Task: estimate the r²SCAN ΔSCF on r²SCAN+rVV10 geometries result for a C atom (in C16H40N4Ta, which has no bond to the surface; bonded to N and 3 C) of reacted Ta(NtBu)(NEt2)3 (turned into C16H40N4Ta (with H from the slab, with no bond to the surface)) on β-Si3N4 (0001) facet functionalized with OH at 6.0/nm² and NH at 6.0/nm² (surface coverage 0.67 nm⁻²) (remark: not checked against measurements; the surface is metastable, as it has a lower form; other products may be lower).
Answer: core-level C 1s binding-energy shift (relative to C bonded to N and 3 C in gaseous Ta(NtBu)(NEt2)3) 1.15 eV, initial-state part of the C 1s shift (relative to C bonded to N and 3 C in gaseous Ta(NtBu)(NEt2)3) 1.69 eV and final-state (screening) part of the C 1s shift (relative to C bonded to N and 3 C in gaseous Ta(NtBu)(NEt2)3) -0.54 eV

Task: estimate the r²SCAN ΔSCF on r²SCAN+rVV10 geometries result for a C atom (bonded to H and 2 C, and to Ru of the surface; one of 2 alike) of intact adsorbed HfCp2Me2 on pristine ruthenium (0001) substrate (surface coverage 0.99 nm⁻²) (remark: not checked against measurements; partly dissociated, with a bond stretched by over 18%).
Answer: core-level C 1s binding-energy shift (relative to C bonded to H, 2 C and Hf in gaseous HfCp2Me2, after adding the adsorbate-free surface's work function) -1.00 eV, initial-state part of the C 1s shift (relative to C bonded to H, 2 C and Hf in gaseous HfCp2Me2, after adding the adsorbate-free surface's work function) 1.51 eV and final-state (screening) part of the C 1s shift (relative to C bonded to H, 2 C and Hf in gaseous HfCp2Me2, after adding the adsorbate-free surface's work function) -2.51 eV